Computed values

| formula | symmetry | functional | remark | mean electron mass [m_e] |
|---|---|---|---|---|
| Hg3Zn3S5Se | P3m1 | DFT (PBEsol) | doubtful: the gap is so narrow that the bands may be inverted | 0.05 |
| orthorhombic Br2 Ca1 O4 | #68 | BLYP+D3(BJ) | - | 0.71 |